With B3LYP-D4/C-PCM with no outer waters, we obtain for aqueous C4H15N3²⁺ (singlet, protonated at amine N ×2; ligand, in any protonation state: diethylenetriamine) a largest harmonic vibrational wave number ν̃ of 3538 1/cm.
Calculations on an O atom (neighbours Ga at 1.88 Å (which has 4 O), Ga at 1.96 Å (4 O), In at 2.16 Å (6 O), In at 2.44 Å (4 O); 4.36 Å from the defect) at an O vacancy holding one H (charge 0; as H on metal; the missing O was bonded to 1 Ga and 2 Zn; nearest metals Ga at 1.7 Å, Zn at 2.1 Å, In at 2.6 Å, Zn at 3.0 Å and Zn at 3.4 Å) in amorphous form of InGaZnO$_{4}$ with LAK on r2SCAN geometries (remark: not checked against measurements; a learned potential made the glass; this form is never the stable one in HSE06) yield a ¹⁷O a$_{iso}$ of -89.0 MHz, a smallest-magnitude principal component of the oxygen-17 hyperfine interaction of -79.0 MHz, a ¹⁷O hyperfine tensor eigenvalue of second-largest magnitude of -79.0 MHz and a largest-magnitude principal component of the oxygen-17 hyperfine interaction of -110 MHz.
With r2SCAN + harmonic transition-state theory, we obtain for $\mathrm{O_{i}}$ migration in silver (Fm-3m) (at 1 bar O$_{2}$, assuming a dilute solution and no compound formation) (remark: this method missed its lab check on diffusivities) a log₁₀ of the permeability Φ (atoms m⁻¹ s⁻¹) at 100 °C of 10.0, a log₁₀ of the permeability Φ (atoms m⁻¹ s⁻¹) at 400 °C of 13.6 and a log₁₀ of the permeability Φ (atoms m⁻¹ s⁻¹) at 800 °C of 15.4.
Calculations on the reaction N-AlMe2* + NH3 → N-AlMe(NH2)* + CH4 (co-reactant's ligand exchange; following N-H* + AlMe3 → N-AlMe2* + CH4; the grafted Al is bonded to one N and one NH2 of the surface) on AlN(10-10) surface with every top-layer Al capped by one NH$_{2}$ and every top-layer N capped by one H (0.93 nm² supercell) with transition-state theory on r2SCAN+rVV10 (remark: this method missed its lab check on barriers; a higher saddle may lie on the way) yield a log10 of the reaction rate per free site in s⁻¹ from the gas at 1 Torr and 100 °C of -12.5, a log10 of the reaction rate per free site in s⁻¹ from the gas at 1 Torr and 200 °C of -9.2, a log10 of the reaction rate per free site in s⁻¹ from the gas at 1 Torr and 300 °C of -7.0, a log10 of the reaction rate per free site in s⁻¹ from the gas at 1 Torr and 400 °C of -5.5, a log10 of the rate constant in s⁻¹ from the adsorbed state at 100 °C of -7.1 and a log10 of the rate constant in s⁻¹ from the adsorbed state at 200 °C of -2.9.
Calculations on MoO2Cl2 adsorbed on a full inhibitor layer of benzotriazole (bound by benzotriazole → C6H4N3* + ½ H2; 5.0 per nm²) on bare TiN(100) (1.78 nm² cell) with transition-state theory on optB88-vdW//r2SCAN+rVV10 (remark: not checked against measurements; its electronic state is in doubt; with estimated vibrations) yield a lg(k$_{des}$/s⁻¹), molecular desorption, T = 250 °C of 12.4.
With transition-state theory on HSE06-D3(BJ)//r2SCAN+rVV10, we obtain for the etch step (*O)3Ge(OH) + HF(g) + H2O(g) → (*O)3GeF + H2O(g) + H2O(g) (HF replacing OH, with H2O as the proton's relay; Ge in place of the reacting Si atom) on SiO$_{2}$(101) surface in the α-cristobalite phase with a silanol number of 4.9 OH/nm² (single silanols) (cell area 1.63 nm²) (remark: r2SCAN+rVV10 missed its lab check on barriers; a lower path may exist; the products lie above the transition state) a log10 of the rate constant in s⁻¹ for reaction from the adsorbed state at 25 °C of -1.3, a log10 of the rate constant in s⁻¹ for reaction from the adsorbed state at 250 °C of 4.4 and a log10 of the rate constant in s⁻¹ for reaction from the adsorbed state at 600 °C of 7.3.
Calculations on interstitial Ta in 4H-silicon carbide (P6$_{3}$mc) (spin-polarized, total moment 1 μB at charge state +2 and 0 μB at charge state +1) with hybrid DFT (HSE06) (remark: such values missed their lab check) yield a free-to-bound emission linewidth at 0 K (electron capture in charge state +2) of 0.32 eV and a full width at half maximum of the emission band at 0 K for hole capture at charge +1 of 0.32 eV.
With transition-state theory on optB88-vdW//r2SCAN+rVV10, we obtain for AlCl3 adsorbed on a full inhibitor layer of aniline (bound by aniline → C6H6N* + ½ H2; 2.0 per nm²), less one molecule per cell, on bare W(110) slab (surface cell area 1.48 nm², p = 10 Pa) (remark: not checked against measurements; with estimated vibrations) a common logarithm of the fraction of sites occupied by the intact molecule at equilibrium at 250 °C, disregarding reactions of 0.0.
With HSE06 on r2SCAN geometries, we obtain for an O atom (bonded to 1 In, 1 Ga and 1 Zn; 2.74 Å from the defect) (the higher in coupling of 2 such) at an O vacancy (charge +2; the missing O was bonded to 1 In and 2 Ga; nearest metals In at 2.0 Å, Ga at 2.6 Å, Ga at 2.7 Å, Zn at 3.1 Å and Zn at 3.3 Å) in amorphous indium gallium zinc oxide with an atomic ratio of In:Ga:Zn = 2:1:1 (remark: such values missed their lab check; a learned potential made the glass) a ¹⁷O quadrupole coupling constant (C_Q) of 5.76 MHz.
Calculations on AuLa (Cmcm) (relaxed using the r2SCAN functional, a the shortest axis and b the longest) with LAK yield a resistivity–mean free path product for transport along a, constant-λ approximation of 15.1 ×10⁻¹⁶ Ω m², a b-axis ρ₀λ figure of merit in the constant-mean-free-path approximation of 17.1 ×10⁻¹⁶ Ω m², a (ρ₀λ)_c, constant mean free path of 17.3 ×10⁻¹⁶ Ω m² and a ratio λ/⟨σ⟩ of mean free path to direction-averaged conductivity (constant λ) of 16.5 ×10⁻¹⁶ Ω m².
Calculations on gaseous GeH3(OMe) (name: methoxygermane) with PBE0-D3(BJ)//ωB97X-D3(BJ) (remark: not checked against measurements; the ion is at best metastable) yield an adiabatic EA of -0.57 eV and a first VDE of the corresponding monoanion of 1.15 eV.
With r2SCAN+rVV10, we obtain for BF$_{3}$ adsorption on Si(100)-2×1 with a single Cl on each atom of every dimer (molecularly adsorbed at 0.85 per nm²) (remark: not checked against measurements) an adsorption energy E$_{ads}$ (negative = exothermic) of -0.19 eV.